{"compound": "(111) surface of silicon with one H atop every top-layer Si atom", "system": "etch step Br2(g) → Br (on a further H) + Br (on a further Si), with the surface's Si-Si and Si-H parted, which frees HBr (the first reaction of Br2 near the Si-Si back bond of (*Si)2SiBr2; once the site has reacted with 1 HBr), 1.15 nm^2 surface supercell", "method": "r2SCAN+rVV10", "remark": "this method missed its lab check on barriers; another bond may react more easily", "activation barrier (from the adsorbed state) [eV]": 0.78, "transition-state energy (relative to the separated reactants) [eV]": 0.37, "reverse barrier [eV]": 0.45, "overall barrier (largest rise from any state to a later one) [eV]": 0.78}
{"compound": "SiOCH, modeled as methylated amorphous SiO2 with 2.8 Si-CH3 and 1.4 OH per nm²", "system": "reaction Co(CO)3(NO) → Co(CO)2(NO)* + CO, simulation cell cross-section 1.45 nm²", "method": "r2SCAN+rVV10", "remark": "this method missed its lab check on barriers; one patch of a glass that a learned potential made; the slab may have a lower form", "activation barrier (from the adsorbed state) [eV]": 1.53, "transition-state energy (relative to the separated reactants) [eV]": 1.02}